DFT results

| Compound | Symmetry | Case | Theory | Result |
|---|---|---|---|---|
| La3O6Y | #148 | nickel interstitial | the study of a defect (r2SCAN, against HSE06's band edges) | defect's formation energy in mid-gap, under the growth that favours it 1.92 eV; mid-gap cost of interstitial Ni from its element 1.92 eV |
| InAsF6 | R-3 | Ge on As's site | the study of a defect (r2SCAN, against HSE06's band edges, with one trapped carrier's self-interaction removed) | defect's formation energy in mid-gap, under the growth that favours it -1.60 eV |
| Ba3Bi3Sc | #64 | sodium atom occupying a barium lattice site | the study of a defect (r2SCAN+rVV10, against HSE06's band edges, with one trapped carrier's self-interaction removed) | defect's formation energy in mid-gap, under the growth that favours it 0.76 eV; defect's formation energy in mid-gap on its cheapest site, under the growth that favours it 0.76 eV |
| Ca2Ga2O5 | Ima2 | Co on Ga's site | the study of a defect (r2SCAN, against HSE06's band edges) | defect's formation energy in mid-gap, under the growth that favours it 0.26 eV; defect's formation energy in mid-gap on its cheapest site, under the growth that favours it 0.26 eV |